DFT results

We ran HISS on Ti8Pd in I4/mmm and found that its volume is 16.6 Å³/atom. When Ba7SrSi16 in Pm is calculated with LDA (remark: doubtful: it includes the strain energy of another functional's geometry), the energy of formation is -0.37 eV/atom. We ran r2SCAN on Mg2Zn2Se3Te in Pm (remark: without LO-TO splitting) and found that its top optical phonon is 305 cm-1. We ran r2SCAN on tetragonal Sr2FeO2F2 in I4/mmm, tetragonal and found that its lowest optical phonon at the zone centre (negative if imaginary) is 122.0 cm⁻¹. When Nb2Fe in P-3m1 (at 2.5 GPa) is calculated with PBEsol, the density of states within about 0.2 eV of the Fermi level is 0.711 states/eV per atom. We ran PBEsol on cubic MgY2Ag in Fm-3m, cubic and found that its density of states within about 0.2 eV of the Fermi level is 1.198 states/eV per atom, its mean Fermi velocity is 2.474 10⁵ m/s, its shear modulus (Hill average) is 24.07 GPa, its Young's modulus (Hill average) is 63.32 GPa, its elastic constant C11 is 76.12 GPa and its elastic constant C12 is 47.61 GPa. We ran r2SCAN on Al3PAs2 in P63mc and found that its hole mass (harmonic mean over directions) is 0.358 m_e. We ran SevenNet-0+D3(BJ) (machine-learned potential) on tetragonal Hg2SiS4 in I-42m, tetragonal and found that its bulk modulus is 31 GPa.